DFT results

We ran r2SCAN+rVV10 on KLa₃In₂Te₃ [#156] and found that its shear modulus of elasticity is 24 GPa and its elastic modulus is 61 GPa. When LaPd₂ [#62] is calculated with r2SCAN, the shear modulus of elasticity is 21 GPa and the elastic modulus is 58 GPa.